Computed values

| formula | symmetry | system | method | remark | result |
|---|---|---|---|---|---|
| Sc0.767Pb0.233Se | Imm2, #44 | substitutionally disordered alloy | r2SCAN+rVV10 | The cell didn't keep the structure that is given, since its atoms moved up to 3.8 Å from their sites and it was strained by 18%, so its values are those of a distorted form | mixing energy 4.7 meV per atom; interaction parameter Ω 0.052 eV per shared site; ρ 5.48 g/cm^3; V/V_Vegard − 1 18.7 % |
| AgAl0.9In0.1O2 | R-3m, #166 | substitutionally disordered alloy | DFT (r2SCAN) | - | mixing energy 17.6 meV per atom; interaction parameter Ω 0.783 eV per shared site; ρ 6.43 g/cm^3; V/V_Vegard − 1 -0.1 % |
| Ta0.733Ni0.267B | Cmcm | random alloy | DFT (r2SCAN) | - | mixing energy 153.7 meV per atom; interaction parameter Ω 1.572 eV per shared site; ρ 12.44 g/cm^3; V/V_Vegard − 1 3.4 % |
| WSSe | P63/mmc, #194 | substitutionally disordered alloy | r2SCAN+rVV10 | - | mixing energy 2.4 meV per atom; interaction parameter Ω 0.014 eV per shared site; ρ 8.38 g/cm^3; V/V_Vegard − 1 0.6 % |
| Zr0.767Ti0.233C | Fm-3m, #225 | substitutionally disordered alloy | DFT (r2SCAN) | - | mixing energy 53.7 meV per atom; interaction parameter Ω 0.600 eV per shared site; ρ 6.22 g/cm^3; V/V_Vegard − 1 0.8 % |
| Cu2Ti0.75La0.25In | Fm-3m, #225 | substitutionally disordered alloy | DFT (r2SCAN) | - | mixing energy 36.2 meV per atom; interaction parameter Ω 0.773 eV per shared site; ρ 8.03 g/cm^3; V/V_Vegard − 1 0.5 % |
| ZnSi0.875Sn0.125As2 | I-42d, #122 | substitutionally disordered alloy | r2SCAN+rVV10 | - | mixing energy 6.4 meV per atom; interaction parameter Ω 0.234 eV per shared site; ρ 4.87 g/cm^3; V/V_Vegard − 1 0.0 % |
| Cr0.25Zn0.75O | P63/mmc, #194 | substitutionally disordered alloy | DFT (r2SCAN) | - | mixing energy 41.3 meV per atom; interaction parameter Ω 0.440 eV per shared site; net spin moment m_s 0.00 Bohr magnetons per atom; ρ 5.71 g/cm^3; V/V_Vegard − 1 -1.9 % |